Computed values

GaAlBAs$_{3}$ in Cm, neutral B$_{\mathrm{i}}$, periodic cell with 36 atoms; HSE06; calculated widest gap near the Fermi level 1.140 eV; calculated gap between filled and empty levels 0.000 eV